With r2SCAN+U, we obtain for Sr₃Fe₂HfO₉ (strontium iron hafnium oxide) (space group P3̄m1) a Fe atomic magnetic moment μ(Fe) of 3.49 μB.
With hybrid DFT (HSE06), we obtain for RbIrF5 (space group C2/c) a magnitude of the largest Ir magnetic moment within atomic spheres of 0.52 μB.
Calculations on Cs₃AgMg₂Br₈ (cesium silver magnesium bromide) (space group P3̄m1) with r2SCAN+rVV10 shifted to the HSE06 gap yield a refractive index at 589 nm (E ⊥ c) of 1.74 and an index of refraction along c at a wavelength of 589 nm of 1.77.
With DFT (r2SCAN), we obtain for Ca₃Pt₂Ga₃ intermetallic (space group Cmcm) a plasma frequency of 3.14 eV, a vF,rms of 3.95 ×10⁵ m/s, a figure of merit ρ0λ of 21.2 ×10⁻¹⁶ Ω m², a ħω_p,min of 1.56 eV, a maximum plasma energy ħω_p of 3.89 eV and a ρλ product along the best axis of 14.6 ×10⁻¹⁶ Ω m².
Calculations on CaFe₄As₃ (calcium iron arsenide) (space group Pnma) with DFT (r2SCAN) yield an incompressibility of 74 GPa.
Calculations on C₁₀H₇N₃O (space group P1̄) with hybrid DFT (HSE06) yield a calculated bandgap energy of 3.22 eV.
With r2SCAN shifted to the HSE06 gap, we obtain for RaCu₂O₄ (radium copper oxide) (space group I4₁/a) a refractive index at 589 nm (E ⊥ c) of 3.02 and an index of refraction along c at a wavelength of 589 nm of 3.87.
Calculations on BaCu2P4 (space group Fddd) with DFT (r2SCAN) yield a N(EF) of 0.11 per eV per atom.